Within r²SCAN, an AgAl2F7(010) slab (Imma) is found to have a ΔE_ads(CO) with the XC functional of this run of -0.81 eV and a CO bond distance in the adsorbed state of 1.135 angstrom. an AlCrF6(01-12) slab (R-3) was studied in r²SCAN, where its ΔE_ads(CO) with the XC functional of this run equals -0.72 eV and its CO bond distance in the adsorbed state equals 1.118 angstrom. Within r²SCAN, CuAlF4 (P2_1/c) (remark: −1.56 eV on another face) is found to have a ΔE_ads(CO) with the XC functional of this run of -1.35 eV. an Ac2MgHfTe6(11-2) slab (P2_1/c) (slab: large) was studied in r2SCAN+rVV10, where its ΔE_ads(CO) with the XC functional of this run equals -1.02 eV.